Computed values

orthorhombic Sr-Y-Mg-Pt compound SrYMg4Pt2 [Amm2, No. 38], uniaxial [100] strain of +2%, laterally clamped by GGA-PBEsol → computed band gap 0.0 eV
MgV5O12 [C2], +2% uniaxial strain along [100] by HSE12s → computed band gap 1.8 eV
rhombohedral zinc orthogermanate, uniaxial [0001] strain of -1% by HSE06 → computed band gap 4.1 eV; vs experiment: unstrained Zn2GeO4 (R-3): band gap = 4.9 eV (300 K)
cubic U-Ni-In compound UNi4In [F-43m, No. 216], uniaxial [110] strain of +1% by GGA-PBEsol → computed band gap 0.0 eV